Task: estimate the DFT-LDA result for the (0001) surface of Mg6In8Ga (R-3) (12.2 Å film) (remark: doubtful: it includes the strain energy of another functional's geometry).
Answer: γ_surf 0.5 J m-2

Q: What does DFT-LDA give for Ge substituting for In in Ti5In2N3 (R-3m) (1 in 8)?
A: The near-Fermi-level density of states (DOS, window half-width ≈ 0.4 eV) is 0.527 states/eV per atom.